Task: estimate the ωB97M-V/SMD//B3LYP-D4 result for the first intermediate of Ta–O bond scission in TaO(OH)2-OTaO(OH)2 (Ta2O5 cluster model) by HF in water (6 further explicit waters, etchant at 1 mol/L, a path on which the metal first binds the new group; at this point: with the bond whole and a new group other than water on the metal).
Answer: bond order (Wiberg) of the Ta–O linkage to the departing fragment 0.92, IAO-derived charge of the tantalum center 2.03 e, IAO-derived partial atomic charge on the O being displaced -0.79 e and Wiberg bond index (WBI) for the new Ta-F bond 0.62